Calculated properties

Al(MeCp) adsorbed on Al-terminated D023-ZrAl3(110) by optB88-vdW//rev-vdW-DF2 (remark: the same calculation in rev-vdW-DF2 missed its lab check on binding energies) => harmonic free energy of adsorption at 10 Pa (200 °C) -0.51 eV, harmonic free energy of adsorption at 10 Pa (300 °C) -0.25 eV, harmonic free energy of adsorption at 10 Pa (400 °C) 0.01 eV
Al(CH2CHCH2)I2 adsorbed on Al-terminated NiAl(100) by rev-vdW-DF2 (remark: this method missed its lab check on binding energies) => harmonic free energy of adsorption at 10 Pa (200 °C) -2.24 eV, harmonic free energy of adsorption at 10 Pa (300 °C) -1.92 eV, harmonic free energy of adsorption at 10 Pa (400 °C) -1.61 eV
Si-terminated HfSi(210) slab with SiH3Br adsorbed (bulk axes b < c < a) by RPBE//rev-vdW-DF2 (remark: the same calculation in rev-vdW-DF2 missed its lab check on binding energies; some starts fell apart, so it may be short-lived) => harmonic free energy of adsorption at 10 Pa (200 °C) 0.41 eV, harmonic free energy of adsorption at 10 Pa (300 °C) 0.66 eV, harmonic free energy of adsorption at 10 Pa (400 °C) 0.91 eV
atomic Br adsorbed on Sc/Si-terminated ScSi(010) (axes c < a < b) by optB88-vdW//rev-vdW-DF2 (remark: the same calculation in rev-vdW-DF2 missed its lab check on binding energies) => harmonic free energy of adsorption at 10 Pa (200 °C) -3.45 eV, harmonic free energy of adsorption at 10 Pa (300 °C) -3.25 eV, harmonic free energy of adsorption at 10 Pa (400 °C) -3.05 eV
AlH3 adsorbed on Al-terminated Ni2Al3(10-11) by optB88-vdW//rev-vdW-DF2 (remark: the same calculation in rev-vdW-DF2 missed its lab check on binding energies) => harmonic free energy of adsorption at 10 Pa (200 °C) -1.04 eV, harmonic free energy of adsorption at 10 Pa (300 °C) -0.78 eV, harmonic free energy of adsorption at 10 Pa (400 °C) -0.53 eV
Cu(iPr-amd) adsorbed on Al/Cu-terminated θ-CuAl2(101), iPr-amd: N,N'-diisopropylacetamidinate by rev-vdW-DF2 (remark: this method missed its lab check on binding energies) => harmonic free energy of adsorption at 10 Pa (200 °C) -2.83 eV, harmonic free energy of adsorption at 10 Pa (300 °C) -2.50 eV, harmonic free energy of adsorption at 10 Pa (400 °C) -2.18 eV
RuCl4 adsorbed on RuAl(110) exposing both Al and Ru atoms by r²SCAN+rVV10//rev-vdW-DF2 (remark: the same calculation in rev-vdW-DF2 missed its lab check on binding energies; may be bound too weakly, as this method favours another spin; the slab's lower magnetic state isn't used) => harmonic free energy of adsorption at 10 Pa (200 °C) -4.85 eV, harmonic free energy of adsorption at 10 Pa (300 °C) -4.56 eV, harmonic free energy of adsorption at 10 Pa (400 °C) -4.27 eV
CF2O adsorbed on Ir(100) by r²SCAN+rVV10//rev-vdW-DF2 (remark: the same calculation in rev-vdW-DF2 missed its lab check on binding energies) => harmonic free energy of adsorption at 10 Pa (200 °C) 0.36 eV, harmonic free energy of adsorption at 10 Pa (300 °C) 0.62 eV, harmonic free energy of adsorption at 10 Pa (400 °C) 0.88 eV
AlCl3 on Ni(111) by optB88-vdW//rev-vdW-DF2 (remark: the same calculation in rev-vdW-DF2 missed its lab check on binding energies; some starts fell apart, so it may be short-lived) => harmonic free energy of adsorption at 10 Pa (200 °C) -0.63 eV, harmonic free energy of adsorption at 10 Pa (300 °C) -0.38 eV, harmonic free energy of adsorption at 10 Pa (400 °C) -0.15 eV
AlH2(acac) adsorbed on Al/Cu-terminated η2-CuAl(001) (axes b < c < a), acac: acetylacetonate by RPBE//rev-vdW-DF2 (remark: the same calculation in rev-vdW-DF2 missed its lab check on binding energies) => harmonic free energy of adsorption at 10 Pa (200 °C) 0.45 eV, harmonic free energy of adsorption at 10 Pa (300 °C) 0.78 eV, harmonic free energy of adsorption at 10 Pa (400 °C) 1.10 eV
SiF3N(CH3)2 adsorbed on CoSi2(110) exposing both Co and Si atoms by rev-vdW-DF2 (remark: this method missed its lab check on binding energies) => harmonic free energy of adsorption at 10 Pa (200 °C) 0.80 eV, harmonic free energy of adsorption at 10 Pa (300 °C) 1.08 eV, harmonic free energy of adsorption at 10 Pa (400 °C) 1.35 eV
N2 on Rh(100) by r²SCAN+rVV10//rev-vdW-DF2 (remark: the same calculation in rev-vdW-DF2 missed its lab check on binding energies) => harmonic free energy of adsorption at 10 Pa (200 °C) 0.26 eV, harmonic free energy of adsorption at 10 Pa (300 °C) 0.51 eV, harmonic free energy of adsorption at 10 Pa (400 °C) 0.76 eV
SiH4 adsorbed on the (131) surface of C54-phase TiSi2 with mixed Si/Ti termination (lattice parameters a < b < c) by r²SCAN+rVV10//rev-vdW-DF2 (remark: the same calculation in rev-vdW-DF2 missed its lab check on binding energies; some starts fell apart, so it may be short-lived) => harmonic free energy of adsorption at 10 Pa (200 °C) -0.05 eV, harmonic free energy of adsorption at 10 Pa (300 °C) 0.19 eV, harmonic free energy of adsorption at 10 Pa (400 °C) 0.42 eV
cyclo[CH2CH2CH2CHCH] adsorbed on Mo/N-terminated β-Mo2N(001) by rev-vdW-DF2 (remark: this method missed its lab check on binding energies) => harmonic free energy of adsorption at 10 Pa (200 °C) -0.32 eV, harmonic free energy of adsorption at 10 Pa (300 °C) -0.03 eV, harmonic free energy of adsorption at 10 Pa (400 °C) 0.26 eV
Al[iPrNC(CH3)NiPr]Cl2 on the (110) face of CoAl exposing both Al and Co atoms, iPr-amd: N,N'-diisopropylacetamidinate by r²SCAN+rVV10//rev-vdW-DF2 (remark: the same calculation in rev-vdW-DF2 missed its lab check on binding energies; the program warned about an electronic state; the slab's lower magnetic state isn't used) => harmonic free energy of adsorption at 10 Pa (300 °C) -0.05 eV, harmonic free energy of adsorption at 10 Pa (400 °C) 0.28 eV
SiF2 on Pt(111) by rev-vdW-DF2 (remark: this method missed its lab check on binding energies) => harmonic free energy of adsorption at 10 Pa (200 °C) -2.00 eV, harmonic free energy of adsorption at 10 Pa (300 °C) -1.74 eV, harmonic free energy of adsorption at 10 Pa (400 °C) -1.49 eV